DFT results

| Formula | Case | Functional | Change in zero-point energy on adsorption, before reaction [eV] | ZPE(product) − ZPE(separated reactants) [eV] |
|---|---|---|---|---|
| clean Si(100)-p(2×2) with buckled dimers | reaction Ti(NMe2)4 → Ti(NMe2)3* + NMe2* (dissociative adsorption), 1.18 nm² supercell | r2SCAN+rVV10 | 0.08 | 0.05 |